DFT results

[DFT-HSE06] W3Te2S4 (C2, monoclinic): calculated band gap = 1.4 eV
[DD-r2SCANH with spin-orbit coupling] ZnAl2GeAs4 (Cmc21): calculated band gap = 0.8 eV